| Formula | Space group | Functional | Result |
|---|---|---|---|
| Cd6SbO8 | Fm-3m | r2SCAN | D_calc 7.24 g/cc; decomposition energy (negative if stable) 15 meV atom⁻¹; cohesive energy Ec 3.40 eV atom⁻¹; electronic DOS g(EF) 0.07 per eV per atom |
| Fe3O8 | R-3 | r2SCAN+U | D_calc 4.13 g/cc; decomposition energy (negative if stable) 256 meV atom⁻¹ |
| GaErO3 | P63cm | r2SCANh | D_calc 7.96 g/cc; decomposition energy (negative if stable) 25 meV atom⁻¹ |
| Hg3BeSe4 | I-42m | r2SCAN | D_calc 7.47 g/cc; decomposition energy (negative if stable) 29 meV atom⁻¹; cohesive energy Ec 2.31 eV atom⁻¹ |
| InAlN2 | Pna21 | r2SCAN | D_calc 5.54 g/cc; decomposition energy (negative if stable) 14 meV atom⁻¹; cohesive energy Ec 4.74 eV atom⁻¹ |
| VK2S2F | P-3m1 | r2SCAN | D_calc 2.92 g/cc; decomposition energy (negative if stable) 34 meV atom⁻¹; cohesive energy Ec 4.05 eV atom⁻¹ |
| Rh2CaO4 | Pnma | r2SCAN | D_calc 6.79 g/cc; decomposition energy (negative if stable) -45 meV atom⁻¹; cohesive energy Ec 5.14 eV atom⁻¹ |
| Pt8Zr | I4/mmm | r2SCAN | D_calc 19.39 g/cc; decomposition energy (negative if stable) -35 meV atom⁻¹; cohesive energy Ec 6.23 eV atom⁻¹; electronic DOS g(EF) 0.93 per eV per atom |